DFT results

RPBE//r2SCAN+rVV10 run on initially bare GaN(10-10) after substitution of 1.0 N per nm², each by 3 F, 0.99 nm² supercell finished: shift of the vacuum level from the unmodified surface, relative to the potential deep in the slab = 1.26 eV
HSE06//r2SCAN+rVV10 run on HCl/4H-SiC(11-20) at 14.9 HCl nm⁻², from the clean surface, 1.07 nm² supercell (remark: a rebuilt layer, which a real surface needn't reach; r2SCAN+rVV10 missed its lab check on level shifts) finished: shift of the vacuum level from the unmodified surface, relative to the potential deep in the slab = 1.00 eV